DFT results

Within r²SCAN, Sr2HfNbO6 (C2/m) is found to have an electronic density of states N(EF) with SO coupling of 0.27 per eV per atom.

C19H19FeN (P21) was studied in r2SCAN+rVV10, where its H–C nearest-neighbor distance equals 1.08 Å, its N–C nearest-neighbor distance equals 1.27 Å, its shortest C–C distance equals 1.39 Å and its Fe–C nearest-neighbor distance equals 2.01 Å.

Within r2SCAN+U, NaV3O7 (C2) is found to have an average Bader volume of Na of 8.4 Å³, an average Bader volume of V of 7.6 Å³ and an average Bader volume of O of 15.4 Å³.

Within r²SCAN, Ca4PdIn (C2/c) is found to have an imaginary dielectric function ε2 (interband only) at 0.5 eV of 62, an imaginary dielectric function ε2 (interband only) at 0.75 eV of 52, an imaginary dielectric function ε2 (interband only) at 1 eV of 37, an imaginary dielectric function ε2 (interband only) at 1.25 eV of 24, an imaginary dielectric function ε2 (interband only) at 1.5 eV of 18 and an imaginary dielectric function ε2 (interband only) at 2 eV of 9.5.

Within r²SCAN, MgGaO(BO3) (Pnma) is found to have an effective mass of holes in the c direction of 1.1 mₑ, a m*h,b of 4.0 mₑ and a hole effective mass along the a axis of 32 mₑ.

Within r2SCAN+rVV10, CsAgOsCl6 (C2) is found to have a me* (⊥ bc) of 32 mₑ.

Within r2SCAN+rVV10, AgReBr6 (R-3) is found to have a Re–Br nearest-neighbor distance of 2.48 Å and an Ag–Br nearest-neighbor distance of 2.80 Å.

alpha-KGdW was studied in r2SCAN shifted to the HSE06 gap, where its optical absorption edge at 1 μm⁻¹ (direct transitions only) equals 4.75 eV, its calculated onset–gap separation (E_onset − E_gap) equals 0.08 eV, its optical absorption edge at 10 μm⁻¹ (direct transitions only) equals 5.13 eV, its α_direct at λ = 589 nm equals 0.00 per μm and its ideal PCE at 0.5 μm absorber thickness (direct transitions only) equals 0.0 %.